Simulation summary

r2SCAN gives CsTa13GaTe4 (No. 47) a computed band gap of 0.00 eV.
r2SCAN+rVV10 gives ordered Ba1.5Sr0.5C3 (No. 4) a density of 4.27 g/cm³, an energy above competing phases of 13 meV/atom and a cohesive energy of 5.64 eV/atom.
HSE06 gives BiRhO3 (No. 63) a net magnetic moment of 0.00 μB/atom.
r2SCAN+rVV10 predicts that Al3IrS6 (No. 9) has a volume of 18.0 Å³/atom.